DFT results

CoIr2Ga4 [R-3m] was studied in r2SCAN meta-GGA, where its atomic volume equals 14.7 Å³/atom.
Within r2SCAN meta-GGA, Tb3Ir4Ge13 [Pm-3n] is found to have an atomic volume of 18.2 Å³/atom.
Within r2SCAN meta-GGA, Rh₄Cu₅ [I4/mmm] is found to have an atomic volume of 12.6 Å³/atom.
Nb₂V₃Si [P6₃/mmc] was studied in r2SCAN meta-GGA, where its atomic volume equals 14.7 Å³/atom.
Within r2SCAN+rVV10, C₂₆H₁₆F₈P₂ [P1̄] is found to have an atomic volume of 10.4 Å³/atom.
MoRh₆Ga [P4/mmm] was studied in r2SCAN meta-GGA, where its atomic volume equals 13.9 Å³/atom.
Cr₂CoGe [F4̄3m] was studied in r2SCAN meta-GGA, where its atomic volume equals 12.6 Å³/atom.
Within r2SCAN meta-GGA, Mn2FeCo [F-43m] is found to have an atomic volume of 12.6 Å³/atom.
Sr₅CaAg₆ [Immm] was studied in r2SCAN meta-GGA, where its atomic volume equals 28.8 Å³/atom.
K₃Yb(BO₃)₂ [Pnnm] was studied in r2SCAN meta-GGA, where its atomic volume equals 14.4 Å³/atom.
Within r2SCAN meta-GGA, Ba₃CaPt₈ [R3m] is found to have an atomic volume of 20.6 Å³/atom.
CoTe₂O₅ [Pbcn] was studied in r2SCAN+U, where its atomic volume equals 14.7 Å³/atom.
Within r2SCAN+rVV10, PaI₄ [C2/c] is found to have an atomic volume of 45.0 Å³/atom.
Within r2SCAN meta-GGA, Rh2CuTe [I4/mmm] is found to have an atomic volume of 15.0 Å³/atom.
Within r2SCAN meta-GGA, Ni₆Zn₂Ge [P6̄2m] is found to have an atomic volume of 11.4 Å³/atom.
Cs₂Li₂BaI₆ [C2/m] was studied in r2SCAN+rVV10, where its atomic volume equals 47.9 Å³/atom.